Q: What does PBEsol give for HfTi2VSi4 in Pmm2?
A: The DOS within ~0.2 eV of E_F is 0.549 states/eV per atom.